First-principles data

- the reaction Mo((CH3)3CN)(NH2)* → Mo(NH2)* + (CH3)3CN* on Mo/N-terminated β-Mo2N(001): rev-vdW-DF2 stretched Mo-N bond length in the TS geometry (bond breaking) 2.84 angstrom, absolute value of the transition-state imaginary frequency, frozen slab 76 cm^-1, q_Bader(ads) at the TS -0.90 e, ZPE correction to Ea,fwd -0.03 eV